Computed values

At the DFT (PBEsol) level, a neutral Ta vacancy in TaSi2 [P3212] (27-atom cell) shows a density of states within about 0.4 eV of the Fermi level of 0.291 states/eV per atom.